{"compound": "tetragonal Ni15ZnSi4", "space_group": "P4/mmm", "method": "r²SCAN", "average Bader charge of Ni [e]": -0.14, "average Bader charge of Zn [e]": 0.32, "average Bader charge of Si [e]": 0.46}
{"compound": "trigonal NaBiHgCl6", "space_group": "P-31c", "method": "r2SCAN+rVV10", "average Bader charge of Na [e]": 0.89, "average Bader charge of Bi [e]": 1.77, "average Bader charge of Hg [e]": 0.97, "average Bader charge of Cl [e]": -0.61}
{"compound": "trigonal Sr2IrIn6", "space_group": "P-3m1", "method": "r²SCAN", "average Bader charge of Sr [e]": 1.32, "average Bader charge of Ir [e]": -1.33, "average Bader charge of In [e]": -0.22}
{"compound": "monoclinic tricalcium tungstate", "space_group": "P21/c", "method": "r²SCAN", "average Bader charge of Ca [e]": 1.60, "average Bader charge of W [e]": 3.15, "average Bader charge of O [e]": -1.32}
{"compound": "Ba2TaAs3", "space_group": "Cmce", "method": "r2SCAN+rVV10", "average Bader charge of Ba [e]": 1.39, "average Bader charge of Ta [e]": 1.39, "average Bader charge of As [e]": -1.39}
{"compound": "orthorhombic Ta(O2)F5", "space_group": "Imm2", "method": "r2SCAN+rVV10", "average Bader charge of Ta [e]": 3.25, "average Bader charge of O [e]": 0.00, "average Bader charge of F [e]": -0.65}
{"compound": "orthorhombic Y2CoCu", "space_group": "Amm2", "method": "r²SCAN", "average Bader charge of Y [e]": 1.44, "average Bader charge of Co [e]": -1.52, "average Bader charge of Cu [e]": -1.37}
{"compound": "tetragonal ScTiCo2", "space_group": "P4/mmm", "method": "r²SCAN", "average Bader charge of Sc [e]": 1.44, "average Bader charge of Ti [e]": 1.28, "average Bader charge of Co [e]": -1.36}
{"compound": "La8Rh2IrPt", "space_group": "P2/m", "method": "r²SCAN", "average Bader charge of La [e]": 1.10, "average Bader charge of Rh [e]": -2.12, "average Bader charge of Ir [e]": -2.33, "average Bader charge of Pt [e]": -2.19}
{"compound": "Pd8AlGe2", "space_group": "Immm", "method": "r²SCAN", "average Bader charge of Pd [e]": -0.35, "average Bader charge of Al [e]": 1.84, "average Bader charge of Ge [e]": 0.48}
{"compound": "monoclinic Mg4Pt2In3", "space_group": "C2/m", "method": "r²SCAN", "average Bader charge of Mg [e]": 1.55, "average Bader charge of Pt [e]": -2.41, "average Bader charge of In [e]": -0.46}
{"compound": "monoclinic CuCdAlS3", "space_group": "Cm", "method": "r²SCAN", "average Bader charge of Cu [e]": 0.53, "average Bader charge of Cd [e]": 0.93, "average Bader charge of Al [e]": 2.33, "average Bader charge of S [e]": -1.26}